When lead hexafluorozirconate (PbZrF6) (space group No. 67) is calculated with r²SCAN+rVV10, the crystal density is 6.19 g/cm^3, the energy relative to competing phases is -8 meV/atom and the cohesive energy (E_coh) is 5.36 eV per atom. Experiment gives it a density of 5.9 g/cm³. When Pa2CuSn6 (space group No. 225) is calculated with DFT (r2SCAN), the K0 is 69 GPa. When Li3MgMn2N3 (space group No. 44) is calculated with r²SCAN+rVV10, the largest site-resolved magnetic moment is 3.38 Bohr magnetons and the volume magnetization μ0M is 0.00 T. When BaAlSiH (space group No. 156) is calculated with hybrid DFT (HSE06), the computed smallest direct gap is 1.66 eV, the crystal density is 3.83 g/cm^3 and the energy relative to competing phases is -72 meV/atom. We ran r²SCAN+U on Tl2NiPdF6 (space group No. 225) and found that its formation energy is -1.9 eV per atom. We ran DFT (r2SCAN) on CsTaCl6 (space group F-43m) and found that its magnetization M is 0.0 μB/atom. We ran r²SCAN+rVV10 on Tl2PtI4Cl2 (space group No. 136) and found that its crystal density is 6.62 g/cm^3 and its cohesive energy (E_coh) is 2.76 eV per atom. We ran r²SCAN+U on KMnF5 (space group No. 83) and found that its magnetization M is 0.0 μB/atom. We ran DFT (r2SCAN) on Hf6PdSb (space group Pm-3) and found that its crystal density is 13.09 g/cm^3, its energy relative to competing phases is 117 meV/atom, its cohesive energy (E_coh) is 5.90 eV per atom and its DOS at the Fermi level is 0.70 per eV per atom. We ran DFT (PBE) on BaMg2Pt (space group No. 63) and found that its magnetization M is 0.0 μB/atom. We ran DFT (r2SCAN) on UPtAsH (space group No. 156) and found that its crystal density is 13.05 g/cm^3, its cohesive energy (E_coh) is 4.89 eV per atom and its DOS at the Fermi level is 0.348 per eV per atom. We ran DFT (r2SCAN) on ZrCoB4 (space group No. 65) and found that its K0 is 249 GPa.